DFT results

1. amorphous In-Ga oxide (In:Ga = 1:5), Ga atom (with a share of the trapped electrons; neighbours O at 1.86, 1.88 and 1.92 Å; nearest metal Ga at 2.59 Å; 1.59 Å from the defect) at an O vacancy (charge 0; the missing O was bonded to 3 Ga; nearest metals Ga at 1.4 Å, Ga at 1.6 Å, Ga at 2.8 Å, Ga at 3.2 Å and Ga at 3.4 Å): DFT-r2SCAN (remark: not checked against measurements; a learned potential made the glass; with the core hole its sign may differ) initial-state chemical shift of the Ga 1s binding energy from its mean in the defect-free film -0.07 eV, initial-state Ga 1s core-level shift (CLS) from the same atom's binding energy in the pristine structure -0.05 eV
2. amorphous Ga-Zn mixed oxide with a molar Ga-to-Zn ratio of 5:1, Ga atom (bonded to 4 O; 3.12 Å from the defect) at an O vacancy with one H 2.1 Å away (charge -1; as H on metal; the missing O was bonded to 3 Ga; the metals nearest to the vacant site are Ga at 1.5 Å, Ga at 1.6 Å, Ga at 2.1 Å, Ga at 3.2 Å and Zn at 3.3 Å): DFT-r2SCAN (remark: not checked against measurements; a learned potential made the glass; metals trap two of the electrons; without the cell's charged background, about 0.2 eV higher per unit of positive charge; with the core hole its sign may differ) initial-state chemical shift of the Ga 1s binding energy from its mean in the defect-free film -0.06 eV, initial-state Ga 1s core-level shift (CLS) from the same atom's binding energy in the pristine structure 0.18 eV